First-principles data

A Ga atom (bonded to 5 O; to 4 O without the defect; 3.75 Å from the defect) at interstitial H (charge -1; as a hydroxyl; nearest metals Zn at 2.6 Å, In at 2.7 Å, In at 2.7 Å, Ga at 3.0 Å and Ga at 3.3 Å) in reduced-density amorphous InGaZnO4 (ρ = 5.24 g cm⁻³) was studied in HSE06 on r²SCAN geometries (remark: such values missed their lab check; a learned potential made the glass; metals trap two of the electrons, and in HSE06 such forms are almost never as stable as charge +1; includes a lasting rearrangement of the glass), where its quadrupole coupling C_Q of ⁷¹Ga equals 16.5 MHz.